DFT-r2SCAN gives Al1 Co4 Ga5 Ir2 (I4/mmm) a volume of 12.4 A^3/atom.

DFT-r2SCAN gives In4AsP3 (Pm-3m) a D(E) averaged from about 0.4 eV below to about 0.4 eV above E_F of 0.485 states/eV per atom, a maximum zone-centre vibrational frequency of the computational cell of 246.4 1/cm and a mixing energy relative to InP and InAs in the Fm-3m structure of 8.981 meV atom⁻¹.